First-principles data

With rev-vdW-DF2, we obtain for solid C10H24Cl2N6Si (SMILES CN(C)C(=N[Si](Cl)(Cl)N=C(N(C)C)N(C)C)N(C)C) (molecular solid, P21/c, 4 f.u. per primitive cell, assumed isostructural with the germanium analogue) a ρ_calc of 1.310 g/cc and a cell edge length parallel to the unique axis of 11.506 Å. Calculations on the amorphous phase of PtSi (melt-quench model) with GGA-PBEsol (remark: a learned potential made the glass) yield a dens. of 11.7 g/cc and a volume change from the Pnma crystal with as many atoms (uncertain by 0.5 points or more) of 6.1 %. Calculations on t-HfO2:Sc (P42/nmc) with 6.25% Sc on the cation sublattice and 1.56% charge-compensating V_O on the O sublattice (lattice-matched to the polar phase's (111) plane under -2% biaxial strain, own minimum-energy orientation, cation disorder from a single Hf30Sc2O63 SQS) with r²SCAN+rVV10 (remark: the tetragonal cell is distorted, and is tetragonal only on average) yield a mass density ρ of 10.125 g/cc and an effective polar-mode frequency of 229 cm-1. Calculations on cation-anion co-doped m-Hf0.5Zr0.5O2 (P21/c), Gd on 3.12% of cation sites, F on 1.56% of anion sites (fully relaxed, single Zr16Hf15GdO63F SQS) with r²SCAN+rVV10 yield a mass density ρ of 7.914 g/cc and an effective polar-mode frequency of 345 cm-1. With GGA-PBEsol, we obtain for the amorphous phase of Mo80O20 (melt-quench model) (remark: a learned potential made the glass) a dens. of 9.46 g/cc. With r²SCAN+rVV10, we obtain for ZnO (wurtzite), Na content 4.17% and B content 4.17% of cation sites (fully relaxed, single Zn44Na2B2O48 SQS) a mass density ρ of 5.595 g/cc, an effective frequency of polar phonons polarised perpendicular to c of 401 cm-1 and an effective polar phonon frequency along c of 390 cm-1. Calculations on t-ZrO2:Be (P42/nmc) with 3.12% Be on the cation sublattice and 1.56% charge-compensating V_O on the O sublattice (lattice-matched to the polar phase's (001) plane under +2% biaxial strain, own minimum-energy orientation, cation disorder from a single Zr31BeO63 SQS) with r²SCAN+rVV10 (remark: the tetragonal cell is distorted, and is tetragonal only on average) yield a mass density ρ of 5.679 g/cc and an effective polar-mode frequency of 264 cm-1. Calculations on wurtzite GaN with 8.33% Sc on the cation sublattice ((0001) film, in-plane biaxial strain -2%, a single quasi-random Ga44Sc4N48 configuration) with r²SCAN+rVV10 yield a mass density ρ of 6.044 g/cc, an effective frequency of polar phonons polarised perpendicular to c of 577 cm-1 and an effective polar phonon frequency along c of 545 cm-1. Calculations on ZrO2:Ca (6.25 cat%) in the monoclinic P21/c phase with compensating V_O on 3.12% of sites (lattice-matched to the polar phase's (111) plane under +2% biaxial strain, own minimum-energy orientation, cation disorder from a single Zr30Ca2O62 SQS) with r²SCAN+rVV10 yield a mass density ρ of 5.751 g/cc and an effective polar-mode frequency of 332 cm-1. With r²SCAN+rVV10, we obtain for monoclinic P21/c Hf0.5Zr0.5O2 doped with 9.38% Ce on the cation sites (fully relaxed, single Zr15Hf14Ce3O64 SQS) a mass density ρ of 7.775 g/cc and an effective polar-mode frequency of 335 cm-1. With r²SCAN+rVV10, we obtain for a Si32C16O48H32 supercell representing OSG (SiCOH) with one CH2 bridge per three oxygen bridges (over 5 supercells of 128 atoms each) (remark: the glass is a bond-switching model) a density of 1.84 g/cm³. Calculations on wurtzite AlN with Mg on 8.33% of the cation sites and Zr on 8.33% of the cation sites ((0001) film at +2% biaxial strain, one quasi-random Al40Mg4Zr4N48 cell) with r²SCAN+rVV10 yield a mass density ρ of 3.428 g/cc, an effective frequency of polar phonons polarised perpendicular to c of 609 cm-1 and an effective polar phonon frequency along c of 515 cm-1. With r²SCAN+rVV10, we obtain for AlN (wurtzite), Mg content 16.7% and Ti content 16.7% of cation sites ((0001) film, in-plane biaxial strain +3%, a single quasi-random Al32Mg8Ti8N48 configuration) a mass density ρ of 3.243 g/cc, an effective frequency of polar phonons polarised perpendicular to c of 592 cm-1 and an effective polar phonon frequency along c of 490 cm-1. Calculations on t-HfO2:Lu (P42/nmc) with 18.8% Lu on the cation sublattice and 4.69% charge-compensating V_O on the O sublattice (fully relaxed, single Hf26Lu6O61 SQS) with r²SCAN+rVV10 (remark: the tetragonal cell is distorted, and is tetragonal only on average; nearer to cubic than to tetragonal) yield a mass density ρ of 10.440 g/cc and an effective polar-mode frequency of 257 cm-1. Calculations on Hf0.5Zr0.5O2:Ba (3.12 cat%) in the monoclinic P21/c phase with compensating V_O on 1.56% of sites (lattice-matched to the polar phase's (001) plane under 0% biaxial strain, own minimum-energy orientation, cation disorder from a single Zr16Hf15BaO63 SQS) with r²SCAN+rVV10 yield a mass density ρ of 7.908 g/cc and an effective polar-mode frequency of 341 cm-1. Calculations on amorphous Ir65N35 (melt-quenched) with GGA-PBEsol (remark: some light atoms bonded to each other; partly a metal with trapped N2 molecules; its elements have begun to separate, so it may depend on the cell's size; not fully relaxed; a learned potential made the glass) yield a dens. of 14.8 g/cc. With r²SCAN+rVV10, we obtain for polar orthorhombic (Pca21) ZrO2 with Ga on 6.25% of the cation sites and compensating vacancies on 1.56% of the O sites ((001) film, in-plane biaxial strain +2%, a single quasi-random Zr30Ga2O63 configuration) a mass density ρ of 5.808 g/cc and an effective polar-mode frequency of 267 cm-1. With GGA-PBEsol, we obtain for randomly distributed Si vacancies in cubic CoSi (P2_13) (3.1 per 100 lattice sites, i.e. 6% of the Si sublattice, ferromagnetic initialization) a ρ_calc of 6.79 g/cc and a relative volume difference from the pristine crystal with the same number of sites (uncertain by 0.5 percentage points or more) of -1.1 %. With GGA-PBEsol, we obtain for randomly placed Al atoms on Ti sites in TiN (Fm-3m) (5.8 per 100 lattice sites, or 12% of the Ti sites) a ρ_calc of 5.34 g/cc and a relative volume difference from the pristine crystal with the same number of sites (uncertain by 0.5 percentage points or more) of -1.0 %. With r²SCAN+rVV10, we obtain for ZrO2:Mg (6.25 cat%) in the monoclinic P21/c phase with compensating V_O on 3.12% of sites (lattice-matched to the polar phase's (001) plane under 0% biaxial strain, own minimum-energy orientation, cation disorder from a single Zr30Mg2O62 SQS) a mass density ρ of 5.636 g/cc and an effective polar-mode frequency of 351 cm-1. Calculations on randomly distributed N vacancies in tetragonal Mo2N (I4_1/amd) (c = 12.0/100 per lattice site, or 36% relative to N sites only) with GGA-PBEsol (remark: the perfect host distorts too; even the perfect host changes shape in PBEsol, so it may not keep this structure; a cell changed shape, which a film might not allow) yield a ρ_calc of 9.85 g/cc and a relative volume difference from the pristine crystal with the same number of sites (uncertain by 0.5 percentage points or more) of -5.1 %. Calculations on HfO2:Sr (3.12 cat%) in the monoclinic P21/c phase with compensating V_O on 1.56% of sites (lattice-matched to the polar phase's (001) plane under -1% biaxial strain, own minimum-energy orientation, cation disorder from a single Hf31SrO63 SQS) with r²SCAN+rVV10 yield a mass density ρ of 10.164 g/cc and an effective polar-mode frequency of 350 cm-1. Calculations on O-deficient t-Hf0.25Zr0.75O2 (P42/nmc) with 6.25% of O sites vacant and uncompensated (fully relaxed, single Zr24Hf8O60 SQS) with r²SCAN+rVV10 yield a mass density ρ of 7.165 g/cc and an effective polar-mode frequency of 201 cm-1. With r²SCAN+rVV10, we obtain for ZrO2:Ni (9.38 cat%) in the monoclinic P21/c phase with compensating V_O on 4.69% of sites (fully relaxed, single Zr29Ni3O61 SQS) a mass density ρ of 5.660 g/cc and an effective polar-mode frequency of 349 cm-1. Calculations on the polar Pca2₁ phase of HfO2 with 6.25 cat.% La and 6.25 cat.% Ta (fully relaxed, single Hf28La2Ta2O64 SQS) with r²SCAN+rVV10 yield a mass density ρ of 10.242 g/cc and an effective polar-mode frequency of 296 cm-1. With r²SCAN+rVV10, we obtain for polar orthorhombic (Pca21) ZrO2 with Y on 6.25% of the cation sites and compensating vacancies on 1.56% of the O sites ((001) film, in-plane biaxial strain +2%, a single quasi-random Zr30Y2O63 configuration) a mass density ρ of 5.779 g/cc and an effective polar-mode frequency of 279 cm-1. With r²SCAN+rVV10, we obtain for gadolinium and scandium co-doped monoclinic ZrO2 (P21/c) on 3.12% and 3.12% of cation sites respectively, with 1.56% of O sites vacant for charge compensation (fully relaxed, single Zr30GdScO63 SQS) a mass density ρ of 5.817 g/cc and an effective polar-mode frequency of 345 cm-1. Calculations on polar orthorhombic (Pca21) HfO2 with uncompensated vacancies on 3.12% of the O sites ((001) film at 0% biaxial strain, Hf32O62 cell) with r²SCAN+rVV10 yield a mass density ρ of 10.558 g/cc and an effective polar-mode frequency of 315 cm-1. With r²SCAN+rVV10, we obtain for polar orthorhombic (Pca21) ZrO2 with Er on 6.25% of the cation sites and compensating vacancies on 1.56% of the O sites ((001) film, in-plane biaxial strain 0%, a single quasi-random Zr30Er2O63 configuration) a mass density ρ of 6.185 g/cc and an effective polar-mode frequency of 299 cm-1. Calculations on solid Co2(C8H12O)(CO)6 (C8H12O has SMILES C#CC1(O)CCCCC1) (crystalline molecular solid, P-1 symmetry, primitive-cell Z = 4) with rev-vdW-DF2 yield a ρ_calc of 1.759 g/cc. With r²SCAN+rVV10, we obtain for polar orthorhombic (Pca21) Hf0.5Zr0.5O2 with Gd on 6.25% of the cation sites and compensating vacancies on 1.56% of the O sites ((001) film at +1% biaxial strain, one quasi-random Hf15Zr15Gd2O63 cell) a mass density ρ of 8.095 g/cc and an effective polar-mode frequency of 291 cm-1. With rev-vdW-DF2, we obtain for solid Sn(C6H11)3Cl (C6H11 has SMILES [CH-]1CCCCC1) (crystalline molecular solid, P21/c symmetry, primitive-cell Z = 4) (remark: the crystal's structure is less sure, from a coarse mesh) a ρ_calc of 1.452 g/cc and a cell edge length parallel to the unique axis of 16.689 Å.